zincblende ZnS, Na–Na defect pair (Na(Zn)–Na(Zn)), charge 0, atom: S with 1 S at 2.10 Å, 2 Zn at 2.40 Å and 1 Na at 2.61 Å, 2.1 Å from the defect; r²SCAN; S Bader charge q (ground state) -0.55 e; change in S Bader charge relative to the perfect crystal 0.39 e
2H-MoS₂, O–W defect pair (O(S)–W(Mo)), 2H polytype, experimental lattice constants, charge state 0; r²SCAN; S Bader charge (mean of 2 atoms, 3.9 Å from defect centre) -0.62 e; net atomic charge from Bader analysis for one Mo atom 4.0 Å from the center of the defect 1.25 e; S Bader charge (mean of 2 atoms, 4.0 Å from defect centre) -0.63 e; S Bader charge (mean of 2 atoms, 4.5 Å from defect centre) -0.63 e
wurtzite AlN (P63mc), S on N's site next to S on N's site, charge 0, atom: S with 4 Al at 2.14 to 2.25 Å, part of the defect; r²SCAN; S Bader charge q (ground state) -1.75 e
Ni₂Si (Pnma), S interstitial migration, highest saddle point for 3D diffusion, S coordinated by 5 Ni and 2 Si, host Ni displaced from lattice sites; r²SCAN; partial charge on sulfur from Bader analysis -0.91 e; volume of the S atom's Bader basin 13.1 Å³